Computed values

* Al4P3As [R3m]: LDA (remark: doubtful: it includes the strain energy of another functional's geometry) formation enthalpy -0.59 eV per atom
* In5AlAs6 [Cm]: PBE formation enthalpy -0.27 eV per atom
* orthorhombic CaTiO3 [Pnma]: PBEsol formation enthalpy -3.28 eV per atom; vs measured: formation enthalpy = -1660.6 kJ/mol (298 K)
* Mg4Sb2O [I4/mmm]: MACE-MPA-0 (machine-learned potential) formation enthalpy -1.01 eV per atom
* Ti2SiTe6 [C2/m]: revPBE (remark: doubtful: it includes the strain energy of another functional's geometry) formation enthalpy -0.44 eV per atom
* InAlS2O [C2]: PBEsol formation enthalpy -1.20 eV per atom
* LaPt5 [P6/mmm]: PBE (remark: doubtful: it includes the strain energy of another functional's geometry) formation enthalpy -0.73 eV per atom
* Sr2TiSnO6 [P4mm]: PBE (remark: doubtful: it includes the strain energy of another functional's geometry) formation enthalpy -2.55 eV per atom